First-principles data

Bi6O3GeS5 (space group Cm), far pair; DFT-LDA (remark: doubtful: the moment doesn't fit the electron count, so bands are partly filled on this k-mesh); theoretical gap between filled and empty levels 0.000 eV
trigonal GaB2P3 (space group P3m1), Va_P^0 (site 5 of 6), 48-atom simulation cell; DFT (r2SCAN); theoretical gap between filled and empty levels 0.000 eV
rhombohedral Ta2RuNiSi2 (space group R3m), Si_Ni^0, 24-atom simulation cell; hybrid DFT (HSE06) (remark: doubtful: the moment doesn't fit the electron count, so bands are partly filled on this k-mesh); theoretical gap between filled and empty levels 0.000 eV; net spin moment of the cell 1.25 μB; largest spin moment on one atom 0.138 μB
triclinic SrUSe2O8 (space group P-1), Va_O^0 (site 2 of 8), 24-atom simulation cell; DSH; theoretical gap between filled and empty levels 3.675 eV; net spin moment of the cell 2 μB; largest spin moment on one atom 1.994 μB
monoclinic TiBr2 (titanium(II) bromide) (space group C2/m); rVV10; theoretical gap between filled and empty levels 0.127 eV
layered perovskite Rb2NiF4, Fe_Ni, on 1 of 4 sublattice sites; hybrid DFT (HSE06); theoretical gap between filled and empty levels 3.525 eV; net spin moment of the cell 2 μB; largest spin moment on one atom 3.558 μB
tetragonal InAl2NP2 (space group I-4m2); DFT-LDA; theoretical gap between filled and empty levels 0.191 eV
ilmenite-type cadmium metastannate, Er_Cd, on 1 of 8 sublattice sites; DD-PBE0; theoretical gap between filled and empty levels 0.000 eV
orthorhombic ScZnCrO4 (space group Imma), Zn_Cr^0, 28-atom simulation cell; PBE0; theoretical gap between filled and empty levels 2.144 eV; net spin moment of the cell 2 μB; largest spin moment on one atom 2.607 μB
cubic In3BN4 (space group P-43m), Va_B^0, 64-atom simulation cell; r2SCAN-L; theoretical gap between filled and empty levels 0.000 eV
trigonal FeAlF6 (space group P-31c), Va_Fe^0, 48-atom simulation cell; DD-RSH-CAM; theoretical gap between filled and empty levels 5.401 eV; net spin moment of the cell 28 μB; largest spin moment on one atom 4.513 μB
tetragonal Ga4SnSb2Se (space group I-42m); DFT-LDA; theoretical gap between filled and empty levels 0.112 eV
orthorhombic ordered Ga0.125Al0.875As (space group Amm2), As_Al^0 (site 1 of 4), 64-atom simulation cell; hybrid DFT (HSE06); theoretical gap between filled and empty levels 0.937 eV
monoclinic Cu2HgSiSeTe3 (space group Cm), In_Hg, on 1 of 4 sublattice sites; DFT (r2SCAN); theoretical gap between filled and empty levels 0.000 eV
tetragonal In2SnTe (space group I-42d), In_Sn^0, 32-atom simulation cell; hybrid DFT (HSE06); theoretical gap between filled and empty levels 0.000 eV; largest spin moment on one atom 0.114 μB
rhombohedral Sc2TiVO6 (space group R3), Hf_Sc (site 2 of 2), 25% Hf doping; DFT (r2SCAN) (remark: not the ground state; doubtful: the run may have ended in a false, metastable or unconverged electronic or spin state); theoretical gap between filled and empty levels 0.000 eV